Calculated properties

Hg₂O₈Pt₃ (space group P6₃mc, #186), temperature: 300 by Boltzmann equation in PET-MAD, on a structure that the potential relaxed and DFT didn't => mean phonon thermal conductivity κph at 300 K from the Peierls-Boltzmann equation with a learned interatomic potential 3.24 W/(m·K), highest principal lattice thermal conductivity at 300 K from the Peierls–Boltzmann equation with a machine-learned force field 4.44 W/(m·K), lattice thermal conductivity along the least conductive direction at 300 K (BTE, machine-learned potential) 0.83 W/(m·K), ratio of κL along the most conductive direction to that along the least conductive at 300 K (Boltzmann transport, ML interatomic potential) 5.34, average isotopically pure lattice thermal conductivity at 300 K (BTE, machine-learning potential) 3.32 W/(m·K), average phonon linewidth-to-frequency ratio at 300 K from the Boltzmann transport equation with a machine-learned interatomic potential 2.8 %
Ba₂Br₂CN₂ (space group C2/m, #12), temperature: 300 by Boltzmann equation in PET-OMAD, on a structure that the potential relaxed and DFT didn't => mean phonon thermal conductivity κph at 300 K from the Peierls-Boltzmann equation with a learned interatomic potential 1.87 W/(m·K), highest principal lattice thermal conductivity at 300 K from the Peierls–Boltzmann equation with a machine-learned force field 2.22 W/(m·K), lattice thermal conductivity along the least conductive direction at 300 K (BTE, machine-learned potential) 1.55 W/(m·K), ratio of κL along the most conductive direction to that along the least conductive at 300 K (Boltzmann transport, ML interatomic potential) 1.43, average isotopically pure lattice thermal conductivity at 300 K (BTE, machine-learning potential) 1.88 W/(m·K), average phonon linewidth-to-frequency ratio at 300 K from the Boltzmann transport equation with a machine-learned interatomic potential 3.5 %
AlO₃Rh (space group R3̄, #148), temperature: 300, grain: 20 by Boltzmann equation in PET-MAD, on a structure that the potential relaxed and DFT didn't => mean phonon thermal conductivity κph at 300 K from the Peierls-Boltzmann equation with a learned interatomic potential 27.05 W/(m·K), highest principal lattice thermal conductivity at 300 K from the Peierls–Boltzmann equation with a machine-learned force field 27.52 W/(m·K), lattice thermal conductivity along the least conductive direction at 300 K (BTE, machine-learned potential) 26.11 W/(m·K), ratio of κL along the most conductive direction to that along the least conductive at 300 K (Boltzmann transport, ML interatomic potential) 1.05, average isotopically pure lattice thermal conductivity at 300 K (BTE, machine-learning potential) 27.06 W/(m·K), average phonon linewidth-to-frequency ratio at 300 K from the Boltzmann transport equation with a machine-learned interatomic potential 0.8 %
Ge₂Li₂O₅ (space group Ccc2, #37), temperature: 300 by Boltzmann equation in PET-MAD, on a structure that the potential relaxed and DFT didn't => mean phonon thermal conductivity κph at 300 K from the Peierls-Boltzmann equation with a learned interatomic potential 3.17 W/(m·K), average isotopically pure lattice thermal conductivity at 300 K (BTE, machine-learning potential) 3.20 W/(m·K), average phonon linewidth-to-frequency ratio at 300 K from the Boltzmann transport equation with a machine-learned interatomic potential 4.9 %, off-diagonal share of the lattice thermal conductivity at 300 K in an MLIP-based BTE calculation 14 %, relative contribution of four-phonon processes to the scattering of heat-carrying modes at 300 K, from the Boltzmann transport equation with a machine-learned potential 32 %, phonon mean free path at 50% cumulative lattice thermal conductivity at 300 K (BTE, machine-learning potential) 24.3 nm
AgGaSe₄Sn (space group I4̄, #82), temperature: 300 by Boltzmann equation in PET-MAD, on a structure that the potential relaxed and DFT didn't => mean phonon thermal conductivity κph at 300 K from the Peierls-Boltzmann equation with a learned interatomic potential 2.54 W/(m·K), highest principal lattice thermal conductivity at 300 K from the Peierls–Boltzmann equation with a machine-learned force field 2.87 W/(m·K), lattice thermal conductivity along the least conductive direction at 300 K (BTE, machine-learned potential) 2.37 W/(m·K), ratio of κL along the most conductive direction to that along the least conductive at 300 K (Boltzmann transport, ML interatomic potential) 1.21, average isotopically pure lattice thermal conductivity at 300 K (BTE, machine-learning potential) 2.56 W/(m·K), average phonon linewidth-to-frequency ratio at 300 K from the Boltzmann transport equation with a machine-learned interatomic potential 2.0 %
GeLi₂S₃ (space group Cmc2₁, #36), temperature: 300 by Boltzmann equation in PET-MAD, on a structure that the potential relaxed and DFT didn't => mean phonon thermal conductivity κph at 300 K from the Peierls-Boltzmann equation with a learned interatomic potential 5.70 W/(m·K), highest principal lattice thermal conductivity at 300 K from the Peierls–Boltzmann equation with a machine-learned force field 7.09 W/(m·K), lattice thermal conductivity along the least conductive direction at 300 K (BTE, machine-learned potential) 4.37 W/(m·K), ratio of κL along the most conductive direction to that along the least conductive at 300 K (Boltzmann transport, ML interatomic potential) 1.62, average isotopically pure lattice thermal conductivity at 300 K (BTE, machine-learning potential) 5.81 W/(m·K), average phonon linewidth-to-frequency ratio at 300 K from the Boltzmann transport equation with a machine-learned interatomic potential 1.5 %
Ga₃O₉ScTl₂ (space group P6₃cm, #185), temperature: 300 by Boltzmann equation in PET-MAD, on a structure that the potential relaxed and DFT didn't => mean phonon thermal conductivity κph at 300 K from the Peierls-Boltzmann equation with a learned interatomic potential 7.27 W/(m·K), highest principal lattice thermal conductivity at 300 K from the Peierls–Boltzmann equation with a machine-learned force field 8.76 W/(m·K), lattice thermal conductivity along the least conductive direction at 300 K (BTE, machine-learned potential) 6.53 W/(m·K), ratio of κL along the most conductive direction to that along the least conductive at 300 K (Boltzmann transport, ML interatomic potential) 1.34, average isotopically pure lattice thermal conductivity at 300 K (BTE, machine-learning potential) 7.36 W/(m·K), average phonon linewidth-to-frequency ratio at 300 K from the Boltzmann transport equation with a machine-learned interatomic potential 2.0 %
Li₂O₃Pd₂ (space group P4₂/nmc, #137), temperature: 300 by Boltzmann equation in PET-MAD, on a structure that the potential relaxed and DFT didn't => mean phonon thermal conductivity κph at 300 K from the Peierls-Boltzmann equation with a learned interatomic potential 6.22 W/(m·K), highest principal lattice thermal conductivity at 300 K from the Peierls–Boltzmann equation with a machine-learned force field 6.82 W/(m·K), lattice thermal conductivity along the least conductive direction at 300 K (BTE, machine-learned potential) 5.03 W/(m·K), ratio of κL along the most conductive direction to that along the least conductive at 300 K (Boltzmann transport, ML interatomic potential) 1.36, average isotopically pure lattice thermal conductivity at 300 K (BTE, machine-learning potential) 6.32 W/(m·K), average phonon linewidth-to-frequency ratio at 300 K from the Boltzmann transport equation with a machine-learned interatomic potential 6.2 %
Br₄La₂OsY₂ (space group C2/c, #15), temperature: 300 by Boltzmann equation in PET-OMat, on a structure that the potential relaxed and DFT didn't => mean phonon thermal conductivity κph at 300 K from the Peierls-Boltzmann equation with a learned interatomic potential 0.45 W/(m·K), highest principal lattice thermal conductivity at 300 K from the Peierls–Boltzmann equation with a machine-learned force field 0.73 W/(m·K), lattice thermal conductivity along the least conductive direction at 300 K (BTE, machine-learned potential) 0.31 W/(m·K), ratio of κL along the most conductive direction to that along the least conductive at 300 K (Boltzmann transport, ML interatomic potential) 2.38, average isotopically pure lattice thermal conductivity at 300 K (BTE, machine-learning potential) 0.45 W/(m·K), average phonon linewidth-to-frequency ratio at 300 K from the Boltzmann transport equation with a machine-learned interatomic potential 4.9 %
N₂SrZr (space group R3̄m, #166), temperature: 300 by Boltzmann equation in PET-MAD, on a structure that the potential relaxed and DFT didn't => mean phonon thermal conductivity κph at 300 K from the Peierls-Boltzmann equation with a learned interatomic potential 6.69 W/(m·K), highest principal lattice thermal conductivity at 300 K from the Peierls–Boltzmann equation with a machine-learned force field 6.95 W/(m·K), lattice thermal conductivity along the least conductive direction at 300 K (BTE, machine-learned potential) 6.17 W/(m·K), ratio of κL along the most conductive direction to that along the least conductive at 300 K (Boltzmann transport, ML interatomic potential) 1.13, average isotopically pure lattice thermal conductivity at 300 K (BTE, machine-learning potential) 6.75 W/(m·K), average phonon linewidth-to-frequency ratio at 300 K from the Boltzmann transport equation with a machine-learned interatomic potential 4.4 %
SrNiF6 (space group R-3), temperature: 300 by Boltzmann equation in PET-MAD (on a structure that the potential relaxed and DFT didn't) => mean phonon thermal conductivity κph at 300 K from the Peierls-Boltzmann equation with a learned interatomic potential 2.20 W/(m·K), highest principal lattice thermal conductivity at 300 K from the Peierls–Boltzmann equation with a machine-learned force field 3.00 W/(m·K), lattice thermal conductivity along the least conductive direction at 300 K (BTE, machine-learned potential) 1.90 W/(m·K), ratio of κL along the most conductive direction to that along the least conductive at 300 K (Boltzmann transport, ML interatomic potential) 1.59, average isotopically pure lattice thermal conductivity at 300 K (BTE, machine-learning potential) 2.30 W/(m·K), average phonon linewidth-to-frequency ratio at 300 K from the Boltzmann transport equation with a machine-learned interatomic potential 2.9 %
half-Heusler PtSnTi (space group F4̄3m, #216), temperature: 300 by Boltzmann equation in PET-MAD, on a structure that the potential relaxed and DFT didn't => mean phonon thermal conductivity κph at 300 K from the Peierls-Boltzmann equation with a learned interatomic potential 13.17 W/(m·K), highest principal lattice thermal conductivity at 300 K from the Peierls–Boltzmann equation with a machine-learned force field 13.17 W/(m·K), lattice thermal conductivity along the least conductive direction at 300 K (BTE, machine-learned potential) 13.17 W/(m·K), ratio of κL along the most conductive direction to that along the least conductive at 300 K (Boltzmann transport, ML interatomic potential) 1.00, average isotopically pure lattice thermal conductivity at 300 K (BTE, machine-learning potential) 13.50 W/(m·K), average phonon linewidth-to-frequency ratio at 300 K from the Boltzmann transport equation with a machine-learned interatomic potential 0.6 %